First-principles data

CsLiYBr5 [C2/c]; r²SCAN+rVV10; energy separation between the two highest valence bands 0.00 eV
Ra₂MgWO₆ [Fm3̄m]; r2SCAN meta-GGA; energy separation between the two highest valence bands 0.00 eV
potassium trivanadate [P2₁/m]; r2SCAN meta-GGA; energy separation between the two highest valence bands 0.00 eV
KAg2InCl6 [R3]; r²SCAN+rVV10; energy separation between the two highest valence bands 0.00 eV
CH₅PO₃N₂ [P1̄]; r²SCAN+rVV10; energy separation between the two highest valence bands 0.00 eV
Mg2TaN3 [Cmc21]; r2SCAN meta-GGA; energy separation between the two highest valence bands 0.00 eV
Y3BiSe6 [P21/m]; r²SCAN+rVV10; energy separation between the two highest valence bands 0.07 eV
MgNiF6 [R-3]; r²SCAN+U; energy separation between the two highest valence bands 0.01 eV
SrRhIrP₂ [P3₂21]; r2SCAN meta-GGA; energy separation between the two highest valence bands 0.18 eV
C16H16N4O4 [P-1]; r²SCAN+rVV10; energy separation between the two highest valence bands 0.01 eV
Cs₂K₃TlBr₆ [C2/m]; r²SCAN+rVV10; energy separation between the two highest valence bands 0.50 eV
KCaBe2(BO3)2F [P-31c]; r2SCAN meta-GGA; energy separation between the two highest valence bands 0.00 eV
Sm₃CuSnS₇ [P6₃]; r2SCAN meta-GGA; energy separation between the two highest valence bands 0.00 eV
AcSb₅O₁₂ [R3̄m]; r2SCAN meta-GGA; energy separation between the two highest valence bands 0.09 eV
Tl₄ScBr₇ [C2/m]; r²SCAN+rVV10; energy separation between the two highest valence bands 0.18 eV
Mg2ScTaO6 [R3]; r2SCAN meta-GGA; energy separation between the two highest valence bands 0.00 eV
Cd₂ZnS₃ [Imm2]; r2SCAN meta-GGA; energy separation between the two highest valence bands 0.00 eV
Cs₃HClF [P2₁/m]; r²SCAN+rVV10; energy separation between the two highest valence bands 0.00 eV
Rb₃AuGe₄ [Pmmn]; r2SCAN meta-GGA; energy separation between the two highest valence bands 0.00 eV
BaTlBi [P3m1]; r²SCAN+rVV10; energy separation between the two highest valence bands 0.82 eV
KBiHgS3 [P21/m]; r²SCAN+rVV10; energy separation between the two highest valence bands 0.00 eV
NaZnRhF6 [P-31c]; r2SCAN meta-GGA; energy separation between the two highest valence bands 0.00 eV
Bi₂GeSe₄ [R3̄m]; r²SCAN+rVV10; energy separation between the two highest valence bands 0.72 eV
Cs4SnS4 [P42/nmc]; r²SCAN+rVV10; energy separation between the two highest valence bands 0.00 eV